DFT results

When the bond-breaking step Rh(CH2CHCH2)3* → Rh(CH2CHCH2)2(CH2CHCH)* + hydrogen adatom on rhodium (211) with a preadsorbed CO density of 7.3 nm⁻² (1.78 nm² cell) is calculated with harmonic transition-state theory on r2SCAN+rVV10//rev-vdW-DF2 (remark: the same calculation in rev-vdW-DF2 missed its lab check on clean surfaces' barriers; an adsorbed state may be short-lived; the barrier may be too high, as the path starts above the reactants' lowest state; the slab's lower magnetic state isn't used; may be too fast, as any rise to the separated fragments isn't counted), the log10 kf(200 °C) in s⁻¹ is 5.2, the log10 kf(300 °C) in s⁻¹ is 6.4 and the log10 kf(400 °C) in s⁻¹ is 7.4.

We ran harmonic transition-state theory on r2SCAN+rVV10//rev-vdW-DF2 on the decomposition of adsorbed Ti(CH3)Cl3 to adsorbed Ti(CH2)Cl3 and adsorbed H on silicon-terminated C54 TiSi2(111) with 5.9 preadsorbed iodine atoms per square nanometer (1.36 nm² cell) (remark: the same calculation in rev-vdW-DF2 missed its lab check on clean surfaces' barriers; an adsorbed state may be short-lived; the layer has a lower arrangement that the search missed; the surface itself rearranges; may be too fast, as any rise to the separated fragments isn't counted) and found that its log10 kf(200 °C) in s⁻¹ is -7.2, its log10 kf(300 °C) in s⁻¹ is -3.9 and its log10 kf(400 °C) in s⁻¹ is -1.6.